Calculated properties

Crystal	Space group	Case	Theory	Remark	Result
hexagonal ordered Mg0.625Hg0.375	P63/mcm, No. 193	neutral Mg monovacancy (VMg) (5-fold site), 32-atom simulation cell	GGA-PBE	-	D(E) averaged from about 0.4 eV below to about 0.4 eV above EF 0.358 states/eV per atom
L12 Au3Pt	Pm-3m, No. 221	neutral Au self-interstitial (Au_{i}), 32-atom simulation cell	r²SCAN	doubtful	D(E) averaged from about 0.4 eV below to about 0.4 eV above EF 0.368 states/eV per atom
hexagonal MoNbS2Se2	P-6m2, No. 187	As on the Se site (AsSe), 1-in-8 replacement	r2SCAN+SOC	-	D(E) averaged from about 0.4 eV below to about 0.4 eV above EF 0.397 states/eV per atom
trigonal HfN3Zr2	P-3m1, No. 164	-	GGA-PBEsol	-	D(E) averaged from about 0.4 eV below to about 0.4 eV above EF 0.269 states/eV per atom
TaSiC2	P63mc	N substituting for C (next to 4 Si), 4.17% N	GGA-PBE	-	D(E) averaged from about 0.4 eV below to about 0.4 eV above EF 0.281 states/eV per atom
tetragonal CrN2Nb2W	P4mm, No. 99	neutral antisite Nb on the W sublattice (NbW), 24-atom simulation cell	GGA-PBE	-	D(E) averaged from about 0.4 eV below to about 0.4 eV above EF 0.361 states/eV per atom
MoNbSe4	-	freestanding sheet	GGA-PBEsol	doubtful	D(E) averaged from about 0.4 eV below to about 0.4 eV above EF 0.546 states/eV per atom
rhombohedral MoS8Sn3	R-3m, No. 166	Br on the S site (BrS) (next to 3 Sn), x_Br = 6.25%	PW91	doubtful	D(E) averaged from about 0.4 eV below to about 0.4 eV above EF 0.341 states/eV per atom
MoSi2C3	P3m1	Sb substituting for Si (site 1 of 2), 25% Sb	rSCAN	-	D(E) averaged from about 0.4 eV below to about 0.4 eV above EF 0.393 states/eV per atom
trigonal Al2Cu	P-3m1, No. 164	+2% biaxial strain in the (0001) plane ({111} of the parent cubic lattice)	GGA-PBEsol	doubtful	D(E) averaged from about 0.4 eV below to about 0.4 eV above EF 0.300 states/eV per atom
cubic ordered Ta0.25Nb0.75C	Pm-3m, No. 221	-	GGA-PBE	-	D(E) averaged from about 0.4 eV below to about 0.4 eV above EF 0.362 states/eV per atom
orthorhombic SbTe4V	Pmn21, No. 31	-	PW91	-	D(E) averaged from about 0.4 eV below to about 0.4 eV above EF 0.698 states/eV per atom
monoclinic Ge2Sb2SnTe6	Cm, No. 8	neutral Te monovacancy (VTe) (site 6 of 6), 33-atom simulation cell	r2SCAN+rVV10	-	D(E) averaged from about 0.4 eV below to about 0.4 eV above EF 0.317 states/eV per atom
trigonal PtSTe	P-3m1, No. 164	-	PBE+D3(BJ)	-	D(E) averaged from about 0.4 eV below to about 0.4 eV above EF 0.421 states/eV per atom
cubic manganese disulfide	Fd-3m, No. 227	Cr on the Mn site (CrMn), x_Cr = 25%	MS2	-	D(E) averaged from about 0.4 eV below to about 0.4 eV above EF 0.300 states/eV per atom; total spin magnetic moment of the cell 11.06 μB; maximum atom-resolved spin moment 2.884 μB
AlB2Cr2 MAB phase	-	Cd on the Al site (CdAl), 1 in every 5, with +1% equibiaxial strain parallel to (100) in the ordered crystal's frame	GGA-PBE	-	D(E) averaged from about 0.4 eV below to about 0.4 eV above EF 0.594 states/eV per atom
rhombohedral BiSb3	R3m, No. 160	Ga on the Sb site (GaSb) (next to 6 Sb), 1-in-21 replacement	GGA-PBE	-	D(E) averaged from about 0.4 eV below to about 0.4 eV above EF 0.272 states/eV per atom
GeSb2Te4	R-3m	neutral Te vacancy (next to 3 Ge and 3 Te), 28-atom cell	GGA-PBE	-	D(E) averaged from about 0.4 eV below to about 0.4 eV above EF 0.491 states/eV per atom
orthorhombic N4ScTi3	Cmmm, No. 65	C on the N site (CN) (next to 1 Sc and 5 Ti), x_C = 25%	r²SCAN	-	D(E) averaged from about 0.4 eV below to about 0.4 eV above EF 0.293 states/eV per atom
trigonal CGeSiSn	P3m1, No. 156	-	PBE+D3(BJ)	-	D(E) averaged from about 0.4 eV below to about 0.4 eV above EF 0.067 states/eV per atom
tetragonal HfOSi	P4/nmm, No. 129	Se on the O site (SeO), 1-in-8 replacement	GGA-PBEsol	-	D(E) averaged from about 0.4 eV below to about 0.4 eV above EF 0.238 states/eV per atom
trigonal platinum ditelluride	P-3m1, No. 164	-	DFT-LDA	doubtful	D(E) averaged from about 0.4 eV below to about 0.4 eV above EF 0.395 states/eV per atom
cubic LiMnPd2	Fm-3m, No. 225	neutral antisite Mn on the Pd sublattice (MnPd), 32-atom simulation cell	r²SCAN	-	D(E) averaged from about 0.4 eV below to about 0.4 eV above EF 0.291 states/eV per atom; spin polarisation in the vicinity of the Fermi level -21.37 %; total spin magnetic moment of the cell 40.19 μB; maximum atom-resolved spin moment 4.043 μB
WSiC2	P3m1	neutral W vacancy (site 2 of 3), 48-atom cell	r2SCAN+D3(BJ)	-	D(E) averaged from about 0.4 eV below to about 0.4 eV above EF 0.327 states/eV per atom
monoclinic ordered Ta0.5Nb0.5Ga3	C2/m, No. 12	neutral H interstitial (H_{i}), 24-atom simulation cell	r²SCAN	-	D(E) averaged from about 0.4 eV below to about 0.4 eV above EF 0.233 states/eV per atom
trigonal GePd2	P31m, No. 157	Ga on the Ge site (GaGe) (site 1 of 2), 1-in-9 replacement	GGA-PBEsol	-	D(E) averaged from about 0.4 eV below to about 0.4 eV above EF 0.267 states/eV per atom
monoclinic GeMoSi5W2	Cm, No. 8	neutral Si monovacancy (VSi) (next to 1 Ge, 1 Mo, 4 Si and 4 W), 27-atom simulation cell	GGA-PBEsol	-	D(E) averaged from about 0.4 eV below to about 0.4 eV above EF 0.362 states/eV per atom
rhombohedral CoFe3	R-3m, No. 166	-	GGA-PBE	-	D(E) averaged from about 0.4 eV below to about 0.4 eV above EF 0.876 states/eV per atom; spin polarisation in the vicinity of the Fermi level -0.93 %; maximum atom-resolved spin moment 2.327 μB
orthorhombic iron telluride	Cmme, No. 67	In on the Fe site (InFe), -2.4% (001) epitaxial strain, dopant fraction 1/16	r²SCAN	-	D(E) averaged from about 0.4 eV below to about 0.4 eV above EF 0.585 states/eV per atom; spin polarisation in the vicinity of the Fermi level -5.89 %; total spin magnetic moment of the cell 2.131 μB; maximum atom-resolved spin moment 2.750 μB
tetragonal Al4CoCu2Ir	P4mm, No. 99	Ge on the Al site (GeAl) (next to 4 Cu and 4 Ir), x_Ge = 12.5%	GGA-PBEsol	-	D(E) averaged from about 0.4 eV below to about 0.4 eV above EF 0.375 states/eV per atom; spin polarisation in the vicinity of the Fermi level -0.89 %; total spin magnetic moment of the cell 0.514 μB; maximum atom-resolved spin moment 0.301 μB
monoclinic Co2Fe5Ni3	P2/m, No. 10	Pt on the Fe site (PtFe) (site 2 of 3), x_Pt = 10%	RPBE	-	D(E) averaged from about 0.4 eV below to about 0.4 eV above EF 0.910 states/eV per atom; spin polarisation in the vicinity of the Fermi level -40.46 %; total spin magnetic moment of the cell 33.23 μB; maximum atom-resolved spin moment 2.660 μB
orthorhombic Al4TiW	Amm2, No. 38	neutral antisite W on the Ti sublattice (WTi), 36-atom simulation cell	GGA-PBE	-	D(E) averaged from about 0.4 eV below to about 0.4 eV above EF 0.599 states/eV per atom